Calculated properties

initially bare Mo(110), then modified (added N: 4.8 per nm²), recoil ejection of MoN from the surface, kick along the outward normal to the group MoN as a whole with ligands that it shared with its neighbours, which has 10 Mo-Mo, 1 Mo-N and 2 N-Mo bonds to the surface and whose Mo lies 0.94 Å below the highest atom, 0.84 nm² cell at 0 K; r2SCAN meta-GGA; average QTAIM charge of the Mo atoms directly bonded to it before the impulse 0.23 e; average QTAIM charge of the N atoms directly bonded to it before the impulse -1.20 e